| Compound | Symmetry | System | Method | Remark | Harmonic wavenumber [cm-1] |
|---|---|---|---|---|---|
| monoclinic ZnGaInO4 | P2/m | Al–N defect pair (Al_Ga–N_O), Ga and Zn ordered in rows, charge +2, C1 but nearly Cs symmetry, local vibrational mode: the 2nd highest of 4 found about its light atoms | RPBE at r²SCAN's lattice | its lab check passed, but had no case like this; the defect has a further local mode, which wasn't calculated | 798 |